1. NH3 adsorbed on Al/Ni-terminated NiAl(110): rev-vdW-DF2 shortest N-Al distance (adsorbate N, surface Al) 2.09 Å, N-H bond length of the adsorbed species 1.03 Å
2. SiH(NMe2)3 adsorbed on bare AlN(10-10), undissociated, 1.08 molecules/nm²: r2SCAN+rVV10 (remark: at best metastable, as a reacted form is lower in r2SCAN+rVV10) shortest adsorbate–surface N–Al distance 2.10 Å, maximum change in Si–N bond length upon adsorption 0.090 Å, maximum change in C–N bond length upon adsorption 0.052 Å, maximum change in Si–H bond length upon adsorption -0.031 Å